DFT results

DD-r2SCAN predicts that an O vacancy defect in monoclinic HfO<sub>2</sub> (O site in a shell of 3 Hf, mean radius 2.08 Å, charge states +1 and 0 with net moments of 1 μB and 0 μB respectively, the 0 state being metastable) (remark: such values missed their lab check) has a relaxation energy in charge state +1, from the equilibrium geometry of charge state 0 of 1.10 eV, a HR factor, q = +1, starting at the q = 0 geometry of 36, an effective phonon energy ħΩ in charge state +1, along the +1/0 configuration coordinate of 25 meV, a relaxation energy in charge state 0, from the equilibrium geometry of charge state +1 of 1.02 eV, a HR factor, q = 0, starting at the q = +1 geometry of 35 and an effective phonon energy ħΩ in charge state 0, along the +1/0 configuration coordinate of 23 meV.
HISS gives the S-vacancy pair (S<sub>O</sub>–Vac<sub>O</sub>) in low quartz (SiO<sub>2</sub>) (total magnetic moment 1 μB for q = -1 and 0 μB for q = -2, metastable configuration at q = -1) (remark: the same atoms are lower as another defect; it has rearranged away from the named sites; such values missed their lab check) a relaxation energy in charge state -1, from the equilibrium geometry of charge state -2 of 3.30 eV and a relaxation energy in charge state -2, from the equilibrium geometry of charge state -1 of 2.35 eV.
DD-r2SCAN predicts that a Pt interstitial in β-Si<sub>3</sub>N<sub>4</sub> (total spin moment of 1 μB in the -1 charge state and 0 μB in the -2 charge state) (remark: one charge is never the lowest (negative U); such values missed their lab check) has a relaxation energy in charge state -1, from the equilibrium geometry of charge state -2 of 0.91 eV, a HR factor, q = -1, starting at the q = -2 geometry of 15, an effective phonon energy ħΩ in charge state -1, along the -1/-2 configuration coordinate of 52 meV, a relaxation energy in charge state -2, from the equilibrium geometry of charge state -1 of 0.96 eV, a HR factor, q = -2, starting at the q = -1 geometry of 15 and an effective phonon energy ħΩ in charge state -2, along the -1/-2 configuration coordinate of 56 meV.
HSE gives the Pt-Sn pair (Pt<sub>Si</sub>–Sn<sub>Si</sub>) in Si (total spin moment of 0 μB in the 0 charge state and 1 μB in the -1 charge state) (remark: the spin is unsure; such values missed their lab check) a relaxation energy in charge state 0, from the equilibrium geometry of charge state -1 of 0.12 eV, a HR factor, q = 0, starting at the q = -1 geometry of 6.7, an effective phonon energy ħΩ in charge state 0, along the 0/-1 configuration coordinate of 18 meV, a relaxation energy in charge state -1, from the equilibrium geometry of charge state 0 of 0.11 eV, a HR factor, q = -1, starting at the q = 0 geometry of 6.5 and an effective phonon energy ħΩ in charge state -1, along the 0/-1 configuration coordinate of 17 meV.